Computed values

W (tungsten) (#229), S diffusing interstitially, p(H₂S) = p(H₂) = 1 bar, assuming a dilute solution and no compound formation by PBEsol + harmonic transition-state theory on rescaled r2SCAN geometries and vibrations (remark: not checked against measurements; the barrier differs much at the rougher settings that chose the path) => base-10 logarithm of the permeability in atoms per meter per second at 100 °C -62.8, base-10 logarithm of the permeability in atoms per meter per second at 400 °C -26.3, base-10 logarithm of the permeability in atoms per meter per second at 800 °C -9.2
amorphous WO₃ with 4.1 OH/nm² (model of the native oxide on W), reaction Mo(NtBu)2(NMe2)2 → Mo(NtBu)2(NMe2)* + NMe2* (Mo(NtBu)2(NMe2)2 = bis(tert-butylimido)bis(dimethylamido)molybdenum), 1.46 nm² supercell, gas pressure 10 Pa by transition-state theory on optB88-vdW//r2SCAN+rVV10 (remark: r2SCAN+rVV10 missed its lab check on sticking probabilities; a lower path may exist; one patch of a glass that a learned potential made; the product can fall back, so it assumes a further step that takes 1 s; with estimated vibrations) => log10 of the net rate per site in s⁻¹ at 150 °C, ignoring competing reactions -0.7, log10 of the net rate per site in s⁻¹ at 250 °C, ignoring competing reactions -3.3, log10 of the net rate per site in s⁻¹ at 350 °C, ignoring competing reactions -5.6, log10 of the net rate per site in s⁻¹ at 450 °C, ignoring competing reactions -7.3
the gas-phase dissociation SF2Cl → SF2 + Cl by PBE0-D3(BJ)//ωB97X-D3(BJ) (remark: not checked against measurements) => BDE at 0 K 1.35 eV
amorphous In-Ga-Zn oxide (In:Ga:Zn = 10:1:1), O atom (bonded to 4 In at 2.11 to 2.35 Å) (the lower in coupling of 2 such), defect-free, quenched sample 4 by LAK on r2SCAN geometries (remark: such values missed their lab check; a learned potential made the glass) => ¹⁷O QCC (C_Q) 2.30 MHz